Computed values

formula & symmetry & theory & remark & enthalpy of mixing ΔH_mix from the Fm-3m end members AuIn2 and CuIn2 [meV per atom] \\
\hline
Cu3AuIn8 & Pm-3m & rMS-RPBEl & doubtful & -1.173 \\